Computed values

LuAlZrO5 [Amm2], at 6 GPa by DFT-LDA -> calculated band gap 3.44 eV
ordered In₀.₂₅Al₀.₇₅N [Pm] by HSE06@PBE -> calculated band gap 3.33 eV